DFT results

Crystal & Symmetry & Functional & Result & measured \\
\hline
Mo$_2$Sn$_{30}$Ge$_{15}$Si$_{15}$Sb$_2$ & No. 1 & r2SCAN & density 5.05 g cm⁻³; decomposition energy ΔE$_d$ (compound minus competing phases) 236 meV atom⁻¹; cohesive energy of the solid 3.60 eV/atom & - \\
BiSeS & No. 36 & vdW-DF-cx & density 6.92 g cm⁻³; decomposition energy ΔE$_d$ (compound minus competing phases) 24 meV atom⁻¹ & - \\
calcite-type gallium orthoborate & - & r2SCAN & density 4.98 g cm⁻³; decomposition energy ΔE$_d$ (compound minus competing phases) -28 meV atom⁻¹; cohesive energy of the solid 5.85 eV/atom & - \\
LaI2F & I4/m & r²SCAN+rVV10 & density 4.66 g cm⁻³; decomposition energy ΔE$_d$ (compound minus competing phases) 99 meV atom⁻¹; cohesive energy of the solid 4.63 eV/atom & - \\
Zr$_{12}$BC$_6$N$_5$ & No. 164 & PBEsol & density 6.92 g cm⁻³; decomposition energy ΔE$_d$ (compound minus competing phases) 49 meV atom⁻¹; electronic DOS g(E$_F$) 0.20 per eV per atom & - \\
Y$_4$RhSe$_3$ & No. 139 & r2SCAN & density 5.93 g cm⁻³; decomposition energy ΔE$_d$ (compound minus competing phases) 80 meV atom⁻¹; cohesive energy of the solid 5.36 eV/atom; electronic DOS g(E$_F$) 0.83 per eV per atom & - \\
beryllium dichloride & No. 160 & r²SCAN+rVV10 & density 2.29 g cm⁻³; decomposition energy ΔE$_d$ (compound minus competing phases) 248 meV atom⁻¹; cohesive energy of the solid 3.63 eV/atom & BeCl2 (phase not stated): density = 1.9 g/cm³ (specific gravity), cohesive energy = 1058.1 kJ/mol (298.15 K, enthalpy of atomisation at 298 K) \\
Cs$_3$Ti$_8$O$_8$N$_4$ & No. 164 & r2SCAN & density 5.34 g cm⁻³; decomposition energy ΔE$_d$ (compound minus competing phases) 68 meV atom⁻¹; cohesive energy of the solid 5.99 eV/atom; electronic DOS g(E$_F$) 0.31 per eV per atom & - \\
trimagnesium dinitride & No. 167 & r2SCAN & density 2.80 g cm⁻³; decomposition energy ΔE$_d$ (compound minus competing phases) 56 meV atom⁻¹; cohesive energy of the solid 3.81 eV/atom & Mg3N2 (Ia-3): density = 2.712 g/cm³ (298 K), cohesive energy = 442.96 kcal/mol (enthalpy of atomisation at 298.15 K) \\
Ge$_3$TeO$_9$ & No. 14 & r2SCAN & density 4.06 g cm⁻³; cohesive energy of the solid 4.51 eV/atom & - \\
Ca2BN2H & P21/m & r2SCAN & density 2.55 g cm⁻³; decomposition energy ΔE$_d$ (compound minus competing phases) 89 meV atom⁻¹; cohesive energy of the solid 4.83 eV/atom & Ca2BN2H (orthorhombic, Pnma): density = 2.365 g/cm³ (calculated from X-ray cell) \\
La$_3$BC$_2$N & No. 63 & PBEsol & density 6.43 g cm⁻³; decomposition energy ΔE$_d$ (compound minus competing phases) 12 meV atom⁻¹; electronic DOS g(E$_F$) 0.32 per eV per atom & - \\
RbCdBr3 & Pnma & r²SCAN+rVV10 & density 4.73 g cm⁻³; decomposition energy ΔE$_d$ (compound minus competing phases) -24 meV atom⁻¹; cohesive energy of the solid 2.78 eV/atom & density = 4.68 g/cm³ (NH4CdCl3 type) \\
Li$_2$MgZrO$_4$ & No. 44 & r2SCAN & density 4.03 g cm⁻³; decomposition energy ΔE$_d$ (compound minus competing phases) 14 meV atom⁻¹; cohesive energy of the solid 5.68 eV/atom & - \\
ScMo$_2$ & No. 227 & r2SCAN & density 7.24 g cm⁻³; cohesive energy of the solid 5.07 eV/atom; electronic DOS g(E$_F$) 1.011 per eV per atom & - \\
Lu2Sc3O7 & Cm & r2SCAN & density 7.11 g cm⁻³; cohesive energy of the solid 7.05 eV/atom; electronic DOS g(E$_F$) 0.117 per eV per atom & - \\